crystal	space group	case	theory	remark	lattice contribution to the thermal conductivity at 300 K with 1 × 10¹⁷ defects per cm³ [W/mK]	phonon thermal conductivity at 300 K and a defect density of 1 × 10¹⁸ cm⁻³ [W/mK]	kL (300 K, defect conc. 1e19 cm⁻³) [W/mK]	phononic thermal conductivity at 300 K with 1 × 10²⁰ defects per cubic centimeter [W/mK]
3C-silicon carbide	No. 216	Ru substitutional on Si, charge-neutral	r2SCAN + T-matrix and Boltzmann transport	this method missed its lab check; may not be converged in the phonon mesh	501	474	389	223